Computed values

DFT (r2SCAN) gives Pd$_5$Se$_2$ (No. 15) a theoretical band gap of 0.0 eV.
hybrid DFT (HSE06) predicts that Ag$_2$HgGeTe$_2$S$_2$ (No. 5) has a theoretical band gap of 1.1 eV.
hybrid DFT (HSE06) gives Sn$_2$SiS$_6$ (No. 15) a theoretical band gap of 2.7 eV.
hybrid DFT (HSE06) predicts that TeSeO$_4$ (No. 46) has a theoretical band gap of 4.3 eV.